Computed values

Compound  Symmetry  System  Method  Remark  Result  experimental value
Cs₅As₃O₁₀  P4₁2₁2, no. 92  -  r²SCAN+rVV10  -  net magnetization 0.00 μB per atom  -
BaSr₃Ti₂Ge₂O₁₂  P4/mmm, no. 123  -  DFT (r2SCAN)  -  volume per atom 11.7 A^3/atom  -
LaIr3O6  C2/m  -  DFT (r2SCAN)  -  density ρ 9.83 g/cm^3; formation energy with respect to competing phases 182 meV atom⁻¹; cohesive energy per atom 5.63 eV per atom  -
Ba₈As₂Se₅  I4/mmm, no. 139  -  HSE06+D3  -  density ρ 4.87 g/cm^3; formation energy with respect to competing phases 126 meV atom⁻¹  -
Ho₅Pt₄  Pnma, no. 62  -  DFT (r2SCAN)  -  volume per atom 22.4 A^3/atom  -
aluminum nitride  -  -  DFT (r2SCAN)  -  density ρ 3.27 g/cm^3; formation energy with respect to competing phases -1623 meV atom⁻¹; cohesive energy per atom 5.82 eV per atom  density 3.26 g/cm³ (hexagonal, theoretical), cohesive energy 267 kcal/mol (four-coordinate structure)
CoPt₇  Fm-3m, no. 225  neutral point defect Vac_Co, Co-rich  DFT (r2SCAN)  -  energy of formation 0.82 eV  -
TiNb₂Al₃  P4/mmm, no. 123  -  DFT (r2SCAN)  -  net magnetization 0.00 μB per atom  -
La₅Ni₂Si₃  Cmcm, no. 63  -  DFT (r2SCAN)  -  formation energy per atom -0.62 eV per atom  -
LaV₂N₄  Cmcm, no. 63  -  DFT (r2SCAN)  -  net magnetization 0.00 μB per atom  -
(1 0 3)-oriented Hf₃C₂ surface  Fddd, no. 70  -  DFT (r2SCAN)  -  vacuum work function 3.53 eV  -
(0001)-oriented BiSbSiO₆ surface  P312, no. 149  -  DFT (r2SCAN)  -  ionization energy 5.33 eV  -
SiB₅CP₅  P3m1, no. 156  -  r²SCAN+rVV10  -  net magnetization 0.00 μB per atom  -
Mn4GeSi  P4mm  -  DFT (r2SCAN)  -  formation energy per atom -0.23 eV per atom  -
CaPbMgWO₆  Pc, no. 7  -  r²SCAN+rVV10  -  net magnetization 0.00 μB per atom  -
Ba2Sr4Y3W6N18  C2/m  -  DFT (r2SCAN)  -  bulk elastic modulus 152 GPa  -
CsPd₃GeSi  P-6m2, no. 187  -  DFT (r2SCAN)  -  net magnetization 0.00 μB per atom  -
Sc7Ti3B12N3Cl  P3m1  -  DFT (r2SCAN)  -  net magnetization 0.00 μB per atom  -
BaRh2Ge2  I4/mmm  -  DFT (r2SCAN)  -  volume per atom 21.4 A^3/atom  -
Heusler Ru2TaGa  Fm-3m  -  r²SCANh  -  computed E_gap 0.35 eV  -
LaHfTaO6  Pna21  -  evGW0  -  computed E_gap 6.76 eV  -
Zr₇C₃O₆  P-31m, no. 162  point defect Heᵢ  DFT (r2SCAN)  -  change in total cell magnetisation on addition of one helium atom 0.00 μB  -
TlBa6Lu2Ta3O18  P-3  -  DFT (r2SCAN)  -  net magnetization 0.00 μB per atom  -
Cs2UO4  I4/mmm  -  r²SCAN+rVV10  -  formation energy per atom -2.89 eV per atom  formation enthalpy -461 kcal/mol, or -2.856 eV/atom (298 K)
reidite (zirconium silicate)  -  -  DFT (r2SCAN)  -  density ρ 5.15 g/cm^3; formation energy with respect to competing phases 69 meV atom⁻¹; cohesive energy per atom 6.97 eV per atom  density 5.16 g/cm³ (reidite, scheelite type)
Ti(SO₄)(OH)₂  Pnma, no. 62  -  DFT (r2SCAN)  -  net magnetization 0.00 μB per atom  -
lithium scandate  R-3m, no. 166  -  DFT (r2SCAN)  -  shear modulus 70 GPa; Young's modulus 176 GPa  -
NaSrZnSiC₆  P-3m1, no. 164  -  DFT (r2SCAN)  -  formation energy per atom -0.14 eV per atom  -
Rb5Al13O22  R3  -  hybrid DFT (HSE06)  -  computed E_gap 4.67 eV  -
Cu₂ZnGeTe₄  I-4, no. 82  -  r²SCAN+rVV10  -  shear modulus 27 GPa; Young's modulus 70 GPa  -
Li8InO6  R-3  -  DFT (r2SCAN)  -  shear modulus 35 GPa; Young's modulus 92 GPa  -
Cd2Mn3O8  C2/m  -  r²SCAN+U  the magnetic order is undecided  net magnetization 0.69 μB per atom  -